Calculated properties

Compound & Symmetry & System & Method & Remark & Result \\
\hline
Zr2AuAg & I4/mmm & (100) surface, 6.3 Å film & r2SCAN+SOC & doubtful & density of states within about 0.2 eV of the Fermi energy 1.125 states/eV per atom \\
intermetallic La2Ir2Cu(100) slab & No. 71 & 8.6 Å film & r2SCAN & doubtful & density of states within about 0.2 eV of the Fermi energy 0.653 states/eV per atom \\
intermetallic PdCuAl2(110) slab & No. 225 & 6.4 Å film & PBEsol & doubtful & density of states within about 0.2 eV of the Fermi energy 0.382 states/eV per atom \\
intermetallic ScPdIn2(110) slab & No. 12 & 9.0 Å film & PBEsol & - & density of states within about 0.2 eV of the Fermi energy 0.628 states/eV per atom \\
intermetallic Ti4PtZn & - & (101) film, about 9 Å thick, with Nb for the outermost Ti & PBEsol & - & density of states within about 0.2 eV of the Fermi energy 1.060 states/eV per atom \\
intermetallic ScAu8Ga2(100) slab & No. 2 & 9.9 Å film & HSE06 & - & density of states within about 0.2 eV of the Fermi energy 0.266 states/eV per atom \\
hafnium tantalum molybdenum silicide Hf2TaMoSi2 & No. 26 & (010) surface, 16.5 Å film & r2SCAN+D3(BJ)-ATM+SOC & - & density of states within about 0.2 eV of the Fermi energy 0.424 states/eV per atom \\
OsAl & Pm-3m & (110) surface, 6.4 Å film & optB88-vdW & - & density of states within about 0.2 eV of the Fermi energy 1.002 states/eV per atom \\
intermetallic Ir3Co(11-20) slab & No. 166 & 8.0 Å film & LDA & - & density of states within about 0.2 eV of the Fermi energy 1.430 states/eV per atom; degree of spin polarisation around EF -9.78 %; largest local spin magnetic moment μ_spin 1.622 μ_B \\
ScPd5Ag2 & I4/mmm & (100) surface, 9.9 Å film & HSE06 & - & density of states within about 0.2 eV of the Fermi energy 0.294 states/eV per atom \\
magnesium bismuth nitride Mg6Bi2N & No. 225 & (111) surface, 20.8 Å film & PBEsol & - & density of states within about 0.2 eV of the Fermi energy 0.217 states/eV per atom \\
Ca3Pd2Ga3Ge & P-62m & - & PBEsol & doubtful & density of states within about 0.2 eV of the Fermi energy 0.384 states/eV per atom \\
hafnium platinum telluride Hf6PtTe2 & No. 189 & - & r2SCAN & - & density of states within about 0.2 eV of the Fermi energy 0.464 states/eV per atom \\
intermetallic Ta2W3 & No. 166 & - & r2SCAN & - & density of states within about 0.2 eV of the Fermi energy 0.399 states/eV per atom \\
ordered Hf0.8Ti0.2N(100) slab & No. 87 & 10.6 Å film & PBEsol & - & density of states within about 0.2 eV of the Fermi energy 0.373 states/eV per atom \\
ordered LaP0.5As0.5(11-20) slab & No. 166 & 6.4 Å film & PBEsol & - & density of states within about 0.2 eV of the Fermi energy 0.580 states/eV per atom \\